First-principles data

PBEsol run on single-layer NbOCl₂ with the NbOI₂-type structure, biaxial strain ε = -1%, zero polar displacement, lattice fixed to that of the polar phase (remark: not checked against measurements) finished: energy relative to the polar form = 7.54 meV per 8-atom cell
r2SCAN run on monolayer NbOI₂ in the NbOI₂-type structure, at +4% strain along the metal-oxygen chain axis with the other axis held, in a form with the cell's two metals shifted opposite ways, on the polar form's lattice (remark: not checked against measurements) finished: energy relative to the polar form = 21.21 meV per 8-atom cell
r2SCAN+rVV10 run on NbOI₂-type monolayer of TaOClI (Cl above, I below), nonpolar reference, fully relaxed (remark: not checked against measurements; it has no polar well) finished: energy relative to the polar form = 0.0 meV per 8-atom cell